DFT results

* Pt₃CuAg₂ (space group P3̄m1), (101̄1) surface, top layer half a layer of Cu, then Pt: DFT-r2SCAN surface formation energy 1.5 J/m^2
* NH₄CoPO₄·H₂O (space group Pmn2₁), (0 1 0) surface, top layer 2 H, then N, 2 H and O: r²SCAN+U+rVV10 surface formation energy 0.5 J/m^2